Computed values

amorphous InGaZnO4, O atom (bonded to 1 In, 1 Ga and 2 Zn; 3.55 Å from the defect) at interstitial H (charge -1; as a hydroxyl; nearest metals Ga at 2.5 Å, Ga at 2.5 Å, Ga at 2.8 Å, Ga at 2.9 Å and In at 3.0 Å); r2SCAN meta-GGA (remark: such values missed their lab check; a learned potential made the glass; metals trap two of the electrons, and in HSE06 such forms are almost never as stable as charge +1; includes a lasting rearrangement of the glass); quadrupole coupling C_Q of ¹⁷O: -2.58 MHz; field-gradient asymmetry η: 0.35